Calculated properties

Task: estimate the DFT-r2SCAN result for orthorhombic Ga1 Ni1 Pr1 (space group Pnma).
Answer: density ρ 7.78 g/cm³, decomposition energy (negative if stable) 13 meV per atom and N(E_F) 0.63 per eV per atom

Q: What does DFT-r2SCAN give for cubic Cr1 V1 (space group Pm3̄m)?
A: The density ρ is 6.70 g/cm³, the decomposition energy (negative if stable) is 29 meV per atom, the cohesion energy is 4.05 eV/atom and the N(E_F) is 0.96 per eV per atom.

Task: estimate the DFT-r2SCAN result for tetragonal WSi2 (space group I4/mmm).
Answer: density ρ 9.90 g/cm³, decomposition energy (negative if stable) -101 meV per atom, cohesion energy 6.08 eV/atom and N(E_F) 0.06 per eV per atom
In experiments on WSi2 (I4/mmm), the density is 9.9 g/cm³ (C11b).

Q: What does DFT-r2SCAN give for tetragonal Al1 Ca2 Ni7 P3 (space group I4̄m2)?
A: The density ρ is 5.70 g/cm³, the decomposition energy (negative if stable) is 12 meV per atom, the cohesion energy is 4.64 eV/atom and the N(E_F) is 0.48 per eV per atom.

Q: What does DFT-r2SCAN give for U2O2Te (space group I4/mmm)?
A: The density ρ is 10.30 g/cm³, the decomposition energy (negative if stable) is -68 meV per atom and the cohesion energy is 6.47 eV/atom.

Q: What does DFT-r2SCAN give for NbW15Rh48 (space group Fmm2)?
A: The density ρ is 14.37 g/cm³, the decomposition energy (negative if stable) is -1 meV per atom, the cohesion energy is 6.35 eV/atom and the N(E_F) is 0.73 per eV per atom.

Task: estimate the DFT-r2SCAN result for tetragonal Al2 Si1 Zr1 (space group I4/mmm).
Answer: density ρ 4.32 g/cm³, decomposition energy (negative if stable) 43 meV per atom, cohesion energy 4.86 eV/atom and N(E_F) 0.41 per eV per atom

Q: What does DFT-r2SCAN give for trigonal As1 Ba8 Bi15 O48 (space group P312)?
A: The density ρ is 6.78 g/cm³, the decomposition energy (negative if stable) is 19 meV per atom and the cohesion energy is 4.12 eV/atom.

Q: What does r²SCAN+rVV10 give for pyrochlore Hg₂Nb₂O₇?
A: The density ρ is 8.13 g/cm³, the decomposition energy (negative if stable) is -17 meV per atom and the cohesion energy is 5.21 eV/atom.

Task: estimate the DFT-r2SCAN result for orthorhombic C21 Si10 V40 (space group Amm2) (non-spin-polarized).
Answer: density ρ 5.54 g/cm³, cohesion energy 6.09 eV/atom and N(E_F) 0.544 per eV per atom

Task: estimate the DFT-r2SCAN result for fcc palladium (non-spin-polarized).
Answer: density ρ 11.81 g/cm³ and cohesion energy 4.08 eV/atom
In experiments on Pd (Fm-3m), the density is 12 g/cm³ (near STP). In experiments on Pd (fcc, Fm-3m), the cohesive energy is 3.91 eV per atom.

Task: estimate the DFT-r2SCAN result for monoclinic Cs2 Te5 (space group C2/m).
Answer: density ρ 4.90 g/cm³, decomposition energy (negative if stable) -15 meV per atom and cohesion energy 2.50 eV/atom